Simulation summary

According to r2SCAN meta-GGA, B at the Σ5 (310)[001] symmetric tilt grain boundary of Cu (fcc) (interstitial, 2.47 solute atoms per nm²) has a shortest B–Cu interatomic distance of 2.10 Å, a Bader charge of the B solute of -0.36 e and a grain boundary expansion relative to the clean boundary, measured along the boundary normal of 0.09 Å.